FeBr4 [No. 121]
functional: LDA
average volume per atom: 26.6 Å^3/atom

Cd2Zn5S4Se3 [No. 160]
functional: r²SCAN
average volume per atom: 22.5 Å^3/atom

Ca3HfTiMnO9 [No. 156]
functional: r²SCAN
average volume per atom: 11.7 Å^3/atom

Pt4Cu3Sn [No. 139]
functional: r2SCAN+rVV10
average volume per atom: 14.2 Å^3/atom

gamma-Ge3N4 [Fd-3m]
functional: HSE06
average volume per atom: 9.8 Å^3/atom

Al6Si5 [No. 167], -1% uniaxial deformation along [0001]
functional: r²SCAN
average volume per atom: 19.1 Å^3/atom

Rh7Ag [No. 225]
functional: LDA
average volume per atom: 13.6 Å^3/atom

Cu2CoAl4 [No. 123]
functional: MACE-MPA-0 (machine-learned potential)
average volume per atom: 13.9 Å^3/atom

Cr5Ga2C3 [No. 166], P = 8 GPa
functional: r²SCAN
average volume per atom: 10.1 Å^3/atom

Hf3NbO8 [No. 115], -1.5% biaxial strain parallel to (001)
functional: r²SCAN
average volume per atom: 10.6 Å^3/atom

V2FePt9 [No. 123]
functional: PET-OMat-S (machine-learned potential)
average volume per atom: 15.0 Å^3/atom

Ba3Mg2Cu2Bi4 [No. 164]
functional: GGA-PBEsol
average volume per atom: 31.2 Å^3/atom

In2Ga2AlSb5 [No. 5]
functional: HSE06
average volume per atom: 31.3 Å^3/atom

FeSiAl [No. 107]
functional: GGA-PBEsol
average volume per atom: 12.0 Å^3/atom

CoAgInBi [Pmn21], -0.75% uniaxial strain along [100]
functional: LDA
average volume per atom: 19.4 Å^3/atom

Na2AlH5 [No. 123], +2.4% biaxial strain parallel to (110)
functional: SevenNet-0 (machine-learned potential)
average volume per atom: 12.2 Å^3/atom